Within DFT (LDA), the Si2CGe (100) surface (No. 31) (10.1 Å slab) is found to have a surface energy of 1.18 J/m2.